First-principles data

[HSE06] Zn3CdS4 (#215), Li-on-Zn substitution (remark: further charges may be stable): ε(1+/1-) − E_v = 0.18 eV, E_c − ε(1+/1-) = 2.76 eV
[HSE06] Sc2YN3 (#164), Mg-on-Sc substitution: ε(0/1-) − E_v = 0.00 eV, E_c − ε(0/1-) = 0.91 eV
[r²SCAN with HSE06 band edges] strontium gallium tantalate (Sr2GaTaO6) (#87), Ga on the Ta site (remark: further charges may be stable): ε(1-/2-) − E_v = 1.22 eV, E_c − ε(1-/2-) = 4.44 eV
[DD-RSH-CAM] ZnSn2O5 (Cmcm), Sn on Zn's site (remark: further charges may be stable): ε(2+/1+) − E_v = 4.20 eV, E_c − ε(2+/1+) = 0.09 eV, ε(1+/0) − E_v = 4.27 eV, E_c − ε(1+/0) = 0.02 eV